Simulation summary

GaP (F-43m), recoiling P atom, bonded to 4 Ga, 144-atom cell at 0 K, kicked along [-0.2 -1 -0.57], 29° from pointing at a bonded neighbour, on a line that passes 1.1 Å from the Ga atom 2.1 Å ahead, one trajectory after a recoil of 20.6 eV | r2SCAN molecular dynamics (remark: may be off, as a trajectory didn't conserve energy well) | PKA kinetic energy at t = 4 fs 18.99 eV | PKA kinetic energy at t = 5.04 fs 17.96 eV | PKA kinetic energy at t = 8.38 fs 12.99 eV | PKA kinetic energy at t = 12.45 fs 8.62 eV | PKA kinetic energy at t = 17.02 fs 9.38 eV | PKA kinetic energy at t = 25.97 fs 8.07 eV
α-cristobalite SiO2(101) surface with 4.9 single silanol groups per nm², C atom (in a molecule with no bond to the surface; bonded to 3 H and N; one of 4 alike) of intact adsorbed W(NtBu)2(NMe2)2, coverage 0.61 × 10¹⁴ cm⁻² | r2SCAN+rVV10 | minimum C–H bond length 1.09 Å | largest bonded C–H distance 1.10 Å | d(C–N) 1.46 Å | vertical distance above the highest heavy atom of the adsorbate-free surface 1.5 Å
Σ5 (310)[001] STGB in fcc Ir, tensile loading along the GB normal, 0 K, lateral cell constrained, 44 sites, minimum in-plane width 3.9 Å, GBs 14 Å apart, E_cut = 450 eV, strain referred to the clean bicrystal length | r²SCAN | most-stretched Ir–Ir bond length at 0% strain 2.51 Å | max. cavity radius r_max (to nearest nucleus, ε = 0%) 2.1 Å
AlH(N,N′-dimethylacetamidinato) adsorbate on Al/Ru-terminated RuAl(110), Me-amd: N,N'-dimethylacetamidinate | rev-vdW-DF2 (remark: this method missed its lab check) | formation energy ΔEf with respect to solid aluminum and gaseous CH4, NH3 and H2 0.89 eV
wurtzite GaN (P63mc), Ca on Ga's site next to Cd on Ga's site, charge -1, spin 1/2, about Cs symmetry, nucleus: Ga with 4 N at 1.90 to 1.94 Å, 1.9 Å from the atom with the most spin, mean of 2 alike | r2SCAN on HSE06 geometries | ⁶⁹Ga nuclear quadrupole coupling eQV_zz/h 10.3 MHz | atomic spin population (Voronoi partitioning) -0.006 electrons
α-Al2O3 (R-3c), C on O's site next to Y on Al's site, charge +3, spin 1/2, about C1 symmetry, nucleus: O with 1 C at 1.41 Å, 2 Al at 1.91 to 2.11 Å and 1 Y at 2.39 Å, 1.41 Å from the atom with the most spin | r2SCAN on HSE06 geometries | e²qQ/h for ¹⁷O -8.01 MHz | atomic spin population (Voronoi partitioning) 0.067 electrons
interstitial O near the interface of amorphous HfO2 on amorphous InGa3Zn2O8, 6.3 Å into the amorphous InGa3Zn2O8 from interface 1, bonded to 1 Ga + 1 O at charge +1, bonded to 1 Ga + 1 In + 2 Zn at charge -2 | HISS (remark: one site in one model; a metastable level in HSE06; the glass itself may hold the carrier; includes a wider rearrangement of the stack; the defect moves or rebonds away from this site; not converged with the cell's size; its depth differs with its charge; the same calculation in HSE06 missed its lab check) | (0/-1) charge transition level above the VBM of amorphous InGa3Zn2O8 3.63 eV
Hf (hafnium metal) (No. 194), Y diffusion by exchange with a vacancy, occupying the Hf lattice site, associated with a missing Hf atom | RPBE on r2SCAN geometries (remark: not checked against measurements) | migration energy for three-dimensional diffusion 1.00 eV | highest saddle-point energy for solute jumps, relative to the most stable solute–vacancy pair 0.45 eV | solute–vacancy binding energy (positive = attractive) 0.18 eV
S absorbed interstitially just beneath the NiSi(010) surface with Ni/Si termination, lattice parameters ordered b < a < c, 1.7 atoms nm⁻² S, minimum-energy site at most 2.15 Å deep | BEEF-vdW on rescaled rev-vdW-DF2 geometries (remark: the same calculation in rev-vdW-DF2 missed its lab check on pure metals; metastable, as a structure with a displaced host atom lies over 1 eV lower) | absorption energy (S referenced to gas-phase H2S − H2, negative = exothermic) 2.39 eV | ΔE vs. S(ads) 4.16 eV
elementary step Si2Cl6* → SiCl2SiCl3* + Cl* on the Si termination of NbSi2(10-12) at 13.7 nm⁻² F precoverage, simulation cell of 1.53 nm² in the surface plane | optB88-vdW//rev-vdW-DF2 (remark: the same calculation in rev-vdW-DF2 missed its lab check on clean surfaces' barriers; the surface itself rearranges; may include a further rebuilding of the surface) | reaction barrier measured from the adsorbed reactant 2.03 eV | apparent activation energy relative to the gas-phase reactant 1.26 eV
Pt(111) (clean surface), ordered monolayer of the phosphonic acid C8H19O3P (R-PO(OH)2 → RPO3H* + ½ H2, R = octyl), 3.75 molecules/nm², 1 per cell | rev-vdW-DF2 (remark: not checked against measurements) | SAM formation energy per molecule vs the unfunctionalized surface and gas-phase precursor (negative if exothermic) -1.44 eV | ΔE_rxn per unit area (vs uncoated surface + gas, negative if exothermic) -5.4 eV/nm² | substrate workfunction (WF) before SAM deposition 5.99 eV
a shorted capacitor of wurtzite Al0.67Sc0.33N (0001) between Mo(110) electrodes, 8 cation planes thick, ordered alloy with zigzag chains of the rarer cation, bcc Mo strained to fit the film, abrupt single-domain model, with Nb in place of the metal of the electrode's first plane at its top interface, polarized toward the top interface | HSE06 band edges on the r2SCAN+rVV10 line-up (remark: this method missed its lab check) | electron barrier height for polarization directed away from the interface 1.39 eV | electron Schottky barrier height with polarization pointing toward the interface 1.71 eV | hole injection barrier at the electrode from which the polarization points away 2.86 eV | EF − EV at the interface that the polarisation points towards 2.54 eV
MgZnO2 in space group Pmc2₁ with 1.56% F substitution on the O sublattice, 6.6×10²⁰ cm⁻³, ordered alloy, periodic array of neutral dopants, site beside 2 Mg and 2 Zn, at the undoped r2SCAN lattice, site symmetry m, no spin-orbit coupling | LAK on r2SCAN geometries (remark: not checked against measurements; another form is close in energy, and other methods may prefer it) | doping-induced valence band edge shift (aligned at the host cores) -0.010 eV | band-unfolding weight of the VBM state 94 % | VBM weight on F 0.0 % | CBM shift upon doping, with host-core alignment -0.070 eV | fraction of spectral weight preserved at the conduction band edge 99 % | F share of the CB edge 0.7 %
melt-quenched amorphous InGaZnO4 (quench rate 3 K/ps), O atom (bonded to 2 In and 1 Zn; 1.56 Å from the defect) at an O vacancy holding two H (charge +2; as one H on metal and a hydroxyl; the missing O was bonded to 2 In and 2 Zn; nearest metals In at 2.1 Å, In at 2.1 Å, Zn at 2.2 Å, Zn at 2.5 Å and Ga at 3.4 Å) | r²SCAN (remark: not checked against measurements; a learned potential made the glass; without the cell's charged background, about 0.2 eV higher per unit of positive charge; with the core hole its sign may differ) | initial-state ΔBE(O 1s) vs. the O mean in the defect-free film 0.04 eV | ΔEB(O 1s, initial state) with respect to the same site in the defect-free cell 0.44 eV
Rh(100) slab with adsorbed atomic H | r2SCAN+rVV10//rev-vdW-DF2 (remark: the same calculation in rev-vdW-DF2 missed its lab check) | energy of formation from H2(g) -0.64 eV
amorphous multicomponent oxide with In, Ga and Zn cations in a mole ratio of 1:3:2, O atom (neighbours Ga at 1.86 Å (which has 4 O), Zn at 2.03 Å (4 O), Zn at 2.11 Å (4 O), In at 2.27 Å (6 O)), pristine structure from quench run 8 | r²SCAN (remark: not checked against measurements; a learned potential made the glass) | initial-state ΔBE(O 1s) vs. the O mean in the defect-free film 0.34 eV